Computed values

Task: estimate the r2SCAN result for Te_Si at the C54-TiSi2(010)/Si(001) interface (1.35 × 10¹⁴ atoms per square centimeter) (remark: a nearly equal site gives another shift; an idealized interface; this method failed its lab check).
Answer: Schottky barrier height for electrons 0.25 eV and φB,p 0.53 eV